Formula  Space group  Case  Functional  Remark  Result
monoclinic Ga2O3  -  O_i–Zr_Ga, charge 0, spin 1/2, on the Ga site with 6 O at a mean 2.00 Å, about C1 symmetry, nucleus: Ga with 5 O at 1.86 to 2.00 Å, 2.0 Å from the atom with the most spin  DFT-HSE06  this charge is never the stable one  ⁶⁹Ga nuclear quadrupole coupling eQV_zz/h 21.7 MHz; nuclear quadrupole coupling asymmetry η 0.38; spin-up minus spin-down electron count in the atom's Voronoi cell -0.010 electrons; s contribution to the site's PAW-sphere spin magnetisation -0.005 electrons; site-projected net spin of p character (PAW sphere) -0.007 electrons; d-orbital spin population in the atom's PAW sphere 0.001 electrons
wurtzite GaN  P63mc  Ru_i, charge +1, spin 1/2, about Cs symmetry, nucleus: Ga with 4 N at 1.94 to 1.95 Å, 4.12 Å from the atom with the most spin, mean of 2 alike  DD-PBE0 on HSE06 geometries  this charge is never the stable one  ⁶⁹Ga nuclear quadrupole coupling eQV_zz/h 10.0 MHz; spin-up minus spin-down electron count in the atom's Voronoi cell 0.002 electrons